We ran PET-OMAD-S (machine-learned potential) on orthorhombic ordered WSi0.5Ge0.5 in Pmmm (lattice parameters set to Ti2SiGe values) and found that its lowest optical phonon at the zone centre (negative if imaginary) is -80.47 cm⁻¹.

We ran PBEsol on rhombohedral ordered Sc0.4In0.4Al0.2N in R3m and found that its lowest optical phonon at the zone centre (negative if imaginary) is 83.83 cm⁻¹, its mean electronic relative permittivity is 8.580, its lattice thermal conductivity across the c axis at 300 K is 8.020 W/(m K), its long-wavelength refractive index (mean over directions) is 2.929 and its birefringence (extraordinary less ordinary index) is -0.029.